(101) surface of α-cristobalite SiO₂ with a single-silanol density of 4.9 nm⁻², O atom (in C10H11HfO; bonded to H and Hf; accepting an H bond from O, donating an H bond to O) of the adsorbed product of the step O-Hf(C5H5)2Cl* + H2O → O-Hf(C5H5)2(OH)* + HCl (earlier: HfCp2Cl2 binds at O-H and loses Cl as HCl), surface coverage 0.61 nm⁻²
functional: PBEsol ΔSCF on r2SCAN+rVV10 geometries
remark: its lab check passed, but had no case like this; the product may have lower forms
O 1s core ionization energy (relative to the vacuum level of the surface with no adsorbate, calibrated using one experimental peak): 536.92 eV
O 1s CLS relative to the substrate component: -1.02 eV